| compound | space group | system | method | remark | result |
|---|---|---|---|---|---|
| H/Si(110) (1 ML, one H on each top Si) | - | F atom (bonded to Si of the surface; one of 2 alike) of reacted XeF2 (split into Xe (with no bond to the surface) and 2 × F (on Si)), coverage = 0.80/nm2 | PBEsol ΔSCF on r2SCAN+rVV10 geometries | its lab check passed, but had no case like this; other products may be lower | core-level F 1s binding energy (from the vacuum level of the adsorbate-free surface, calibrated to one measured line) 690.01 eV |
| O₂_i molecule in a-In-Ga-Zn-O at an In:Ga:Zn atomic ratio of 5:1:3 | - | average over void-adjacent sites, EF = EC, referenced to gas-phase O₂ | DFT-r2SCAN | a learned potential made the glass; not checked against measurements, and a related check on crystals missed; without dispersion | formation energy (charge 0) 0.66 eV; formation energy (charge -1) 0.36 eV; formation energy (charge -2) 0.47 eV |
| barium-doped HfO₂ in the polar Pca2_1 phase, Ba on 3.12% of cation sites with compensating V_O on 1.56% of O sites | - | (001) layer under equibiaxial strain of -1%, one Hf₃₁BaO₆₃ special quasi-random cell, domain-wall-free switching with interchange of spacer and polar sublayers | r2SCAN+rVV10 | - | volume per cation site (at the transition state) 33.04 Å³; calculated band gap (at the transition state) 4.65 eV |
| hydroxylated monoclinic HfO2(-111), with 2.3 terminal OH and 2.3 bridging OH per nm² | - | Si atom (bonded to H and 3 C) of intact adsorbed SiHMe3, coverage 0.76 per nm² | PBEsol ΔSCF on r2SCAN+rVV10 geometries | not checked against measurements | core-level Si 2p3/2 binding-energy shift (relative to Si bonded to H and 3 C in gaseous SiHMe3) -0.27 eV |
| amorphous Si₃N₄ with surface densities of 4.3 NH₂ and 4.3 NH per nm² | - | reaction N-H* + Ru(C6H6)(chd) → N-Ru(C6H6)(chd·H)* (Ru(C6H6)(chd) = (benzene)(1,3-cyclohexadiene)ruthenium) at a full inhibitor layer of acetic acid (bound by AcOH + NH2* → C2H3O2* + NH3; 4.3 per nm²), surface cell area 1.16 nm², p = 10 Pa | transition-state theory on HSE06-D3(BJ)//r2SCAN+rVV10 | not checked against measurements; a spectator ligand has slipped on or left its metal; its edge-sharing tetrahedra may be unusually reactive; one patch of a glass that a learned potential made; the product can fall back, so it assumes a further step that takes 1 s; the slab has a lower form; with estimated vibrations | log10 of the net rate per site in s⁻¹, ignoring competing reactions (150 °C) -27.3; log10 of the net rate per site in s⁻¹, ignoring competing reactions (250 °C) -25.0; log10 of the net rate per site in s⁻¹, ignoring competing reactions (350 °C) -23.4 |
| amorphous oxide of In and Zn in the atomic ratio 1:3 | - | H atom (neighbours Zn at 1.76 Å (which has 4 O), Zn at 1.80 Å (4 O); nearest O at 2.29 and 2.41 Å) with the most spin in its sphere at interstitial H (charge 0; as H on metal; nearest metals Zn at 1.8 Å, Zn at 1.8 Å, Zn at 2.4 Å, Zn at 3.0 Å and Zn at 3.1 Å) | LAK on r2SCAN geometries | a learned potential made the glass; the structure isn't a minimum in HSE06; this form is never the stable one in HSE06 | net s spin on the atom (in its PAW sphere) 0.174 electrons |
| In-Ga-Zn oxide (amorphous, 4:1:1 metal atomic ratio) | - | Ga atom (bonded to 4 O; 3.62 Å from the defect) at interstitial H (charge +1; as a hydroxyl; nearest metals In at 2.3 Å, In at 2.6 Å, Zn at 2.6 Å, In at 2.6 Å and In at 2.8 Å) | HSE06 on r2SCAN geometries | such values missed their lab check; a learned potential made the glass | quadrupole coupling C_Q of ⁷¹Ga 12.9 MHz |
| H-covered 4H-SiC(0001̄) with bilayer steps, apart from the reacting sites | - | reaction CH3* → CH2* + H* (decomposition of an adsorbed fragment; the group's H moves to a surface Si atom that is two bonds from its site) at two neighbouring atoms of a step's edge (Si-CH3 and bare Si), lateral cell area of 2.62 nm² | ωB97M-V//r2SCAN+rVV10 | not checked against measurements | reaction energy 0.40 eV |
| magnesium oxide | Fm3̄m | oxygen divacancy, lowest-energy structure taken separately for each charge | DD-r2SCAN | the supercell may bias an open shell's anisotropy; not checked against measurements | slope of the formation energy with tensile biaxial strain in the (001) plane (charge +1, Fermi level at the valence band top, minimum over orientations) -76 meV/%; slope of the formation energy with tensile biaxial strain in the (001) plane (charge +1, Fermi level at the valence band top, maximum over orientations) -57 meV/%; slope of the formation energy with tensile strain under uniaxial stress along [110] (charge +1, Fermi level at the valence band top, minimum over orientations) -36 meV/%; slope of the formation energy with tensile strain under uniaxial stress along [110] (charge +1, Fermi level at the valence band top, maximum over orientations) -20 meV/% |
| gas-phase reaction Hf(MeCp)2Me(OMe) + H2O → Hf(MeCp)2Me(OH) + MeOH | - | - | r2SCAN-D4//PBE0-D3(BJ) | not checked against measurements | reaction enthalpy at 298 K 9.3 kJ/mol |
| bare Cu(111) | - | reaction Ru(tmm)(CO)3 → Ru(tmm)(CO)2* + CO* (Ru(tmm)(CO)3 = tricarbonyl(trimethylenemethane)ruthenium) at a full inhibitor layer of ethanol (bound by EtOH → C2H5O* + ½ H2; 4.7 per nm²), 1.48 nm² cell | rev-vdW-DF2//r2SCAN+rVV10 | not checked against measurements; the inhibitors move aside, over an unknown barrier; the top may be a constrained point on the way into the layer | transition-state energy (relative to the separated reactants) 1.26 eV; activation barrier (from the adsorbed state) 1.56 eV; shift of the transition-state energy by the inhibitor (inhibited less uninhibited surface, each at its best site) 1.33 eV |
| the gas-phase reaction RhCl(CO)2 → RhCl(CO) + CO | - | - | r2SCAN-D4//PBE0-D3(BJ) | not checked against measurements; spin-orbit coupling is treated only roughly | bond dissociation enthalpy at 298 K 223.0 kJ/mol |
| dissociation C₂H₈O₇P₂ ⇌ C₂H₇O₇P₂⁻ + H⁺ in water | - | ligand, in any protonation state: 1-hydroxyethane-1,1-diphosphonate | DLPNO-CCSD(T)/CBS//B3LYP-D4 plus ωB97M-V/SMD solvation with no outer waters and a literature proton hydration energy | the same calculation in ωB97M-V/SMD missed its lab check; the method's mean absolute error on like measurements is 3.2 log units | pKa at 25 °C -2.0 |
| cerium-doped HfO₂ in the polar Pca2_1 phase, Ce on 6.25% of cation sites | - | film orientation (111), biaxial strain 0%, one Hf₃₀Ce₂O₆₄ SQS, switching path: uniform, via tetragonal | DFT-r2SCAN | the same calculation in r2SCAN+rVV10 missed its lab check; real films switch at far lower fields | intrinsic coercive field from the path's steepest slope (forward) 16.6 MV/cm; intrinsic coercive field from the path's steepest slope (backward) 16.4 MV/cm |
| amorphous InGaZnO₄ cooled from the melt at 3 K/ps | - | O atom (bonded to 2 In and 1 Ga; 3.97 Å from the defect) at interstitial H (charge +1; as a hydroxyl; nearest metals Zn at 2.4 Å, Zn at 2.5 Å, In at 2.7 Å, Ga at 2.7 Å and Zn at 2.8 Å) | LAK on r2SCAN geometries | such values missed their lab check; a learned potential made the glass; includes a lasting rearrangement of the glass | quadrupole coupling C_Q of ¹⁷O 4.90 MHz |
| titanium disilicide | Cmcm | interstitial Si | DFT-r2SCAN | this method missed its lab check on diffusion in compounds | migration barrier (along a) 0.81 eV; activation energy of diffusion, formation plus migration (along a, stoichiometric crystal at 300 °C) 5.07 eV; migration barrier (along b) 1.45 eV; activation energy of diffusion, formation plus migration (along b, stoichiometric crystal at 300 °C) 5.71 eV; migration barrier (along c) 1.02 eV; activation energy of diffusion, formation plus migration (along c, stoichiometric crystal at 300 °C) 5.28 eV |
| bromellite (beryllium oxide) | - | Ge incorporated on the Be sublattice, charge-neutral | DFT-r2SCAN | - | distance from Ge to O (the 3 nearest O) 1.96 Å; stretching force constant between Ge and O (the 3 nearest O) 9.8 eV/Å²; distance from Ge to O (the 4th nearest O) 2.23 Å; stretching force constant between Ge and O (the 4th nearest O) 2.6 eV/Å² |
| F/ML-MoS₂ at 5.7 F per nm² | - | reaction 1/2 F2(g) → F(surface), A = 1.40 nm² per surface cell | HSE06//r2SCAN+rVV10 | not checked against measurements; a rebuilt layer, which a real surface needn't reach | mean reaction energy (from zero up to this coverage) -1.61 eV; mean reaction energy (from 2.9 per nm² up to this coverage) -2.25 eV |
| Mn on W's site beside a vacancy of S in free-standing monolayer 2H-WS2 | - | - | dielectric-dependent range-separated hybrid r2SCAN | - | most stable charge with Fermi level in mid gap 0.00 e; highest stable charge 1 e; lowest stable charge -1 e |
| gaseous iPrCp | - | name: isopropylcyclopentadienyl radical | PBE0-D3(BJ)//ωB97X-D3(BJ) | not checked against measurements | vertical ionization energy 7.83 eV; adiabatic ionization energy (the cation is rearranged) 7.00 eV; vertical electron affinity 1.44 eV; anion vertical detachment energy 1.84 eV |
| gaseous ZrCl2Br2 | - | name: dibromodichlorozirconium | ωB97M-V//ωB97X-D3(BJ) | - | Br 4p share of the orbital emptied by vertical ionization 94 %; Cl 3p share of the orbital emptied by vertical ionization 5 %; root-mean-square radius of the orbital emptied by vertical ionization 2.4 Å |
| Ru atom dissolved interstitially in amorphous MgSiO₃ | - | charge +4 e, most stable site in each amorphous cell, cell-averaged | DFT-r2SCAN | this method missed its lab check; a learned potential made the glass | distance from Ru to its nearest atom 1.88 Å |
| hexagonal vanadium diboride | - | monocrystalline with (0001) top facet, current flow in the plane of that facet and normal to [112̄0], zero surface specularity | r2SCAN + a Boltzmann size-effect model | not checked against measurements; its bulk resistivity comes from a calculation that missed its lab check | square-wire resistivity at 295 K (5 nm wide) 26.1 μΩ cm; square-wire resistivity at 295 K (10 nm wide) 17.4 μΩ cm; square-wire resistivity at 295 K (20 nm wide) 12.9 μΩ cm |
| substitutional N on the O site in amorphous In-Ga-O (In:Ga = 3:1) | - | EF at CBM, vs. ½N₂ and ½O₂, original O-site coordination: 1 Ga (2.01 Å) + 3 In (2.07, 2.08, 2.28 Å) | HISS | a learned potential made the glass; not checked against measurements, and a related check on crystals missed; a single hole may be bound too weakly; one site in one model | formation energy (charge 0) 4.95 eV |
| surface reaction SiH₃CH₂CHCH₂_ads → CH₂CHCH₂_ads + SiH₃_ads at the Co/Si-terminated (100) surface of CoSi | - | - | harmonic transition-state theory on RPBE//rev-vdW-DF2 | it probably has a faster way to split | log10 of the forward rate constant in s⁻¹ (200 °C) 2.9; log10 of the forward rate constant in s⁻¹ (300 °C) 4.8; log10 of the forward rate constant in s⁻¹ (400 °C) 6.1; log10 of the backward rate constant in s⁻¹ (300 °C, per site at unit coverages) 4.1; log10 of the reaction probability per collision from the gas (300 °C) -5.3 |
| the reaction CH2C(C)O* → CHC(C)O* + H* on Mo(321) | - | - | rev-vdW-DF2 | not checked against measurements | reaction energy (each species adsorbed separately) -0.47 eV |
| aqueous Si-O scission with the HF/H₃O⁺ pair as the etchant (SiF₃-OSi(OH)₂F cluster for SiO₂) | - | 3 additional explicit water molecules, 1 M preassociated etchant, associative pathway | ωB97M-V/C-PCM//B3LYP-D4 | this method missed its lab check | Gibbs energy barrier at 25 °C (largest rise from the reactants or any minimum reached first) 62.6 kJ/mol; log10 of the Eyring rate per bond in s⁻¹ (25 °C, 1 mol/L of preassociated etchant) 1.8 |
| amorphous In-Ga-O (In:Ga = 1:2) containing one interstitial O₂ molecule | - | adjacent to a void, where the 0 charge state is a spin-triplet O₂ molecule with one O coordinated to Ga at 2.26 Å and the other to no cation, EF at the conduction band edge, with respect to gaseous O₂ | HSE06 (relaxed in HSE06) | a learned potential made the glass; not checked against measurements, and a related check on crystals missed; without dispersion; one site in one model | formation energy (charge 0) 1.83 eV; formation energy (charge -1) 0.54 eV; formation energy (charge -2) 0.06 eV |
| BBr₂ + Br channel of gas-phase BBr₃ dissociation | - | - | B2GP-PLYP-D3(BJ)//ωB97X-D3(BJ) | not checked against measurements | bond dissociation energy at 0 K 4.19 eV |
| dissociative ionization of gaseous Ni(NH₂) to Ni + NH₂⁺ + 2 e⁻ by electron impact | - | - | r2SCAN-D4//ωB97X-D3(BJ) | not checked against measurements; the double hybrid and the other functionals disagree; an electronic state is unsure | thermochemical threshold energy at 0 K 13.88 eV |
| two-atom system of uncharged B and C in free space | - | lowest-energy electronic solution found, interaction potential in units of the bare nucleus–nucleus Coulomb energy | scalar-relativistic r2SCAN | not checked against measurements | screening function (1.2 Å apart) -0.00866 |
| gas-phase reaction MoOClBr⁻ → MoClBr + O⁻ | - | - | ωB97M-V//ωB97X-D3(BJ) | not checked against measurements; unsure, as CCSD(T) disagrees | dissociation energy at 0 K 7.29 eV |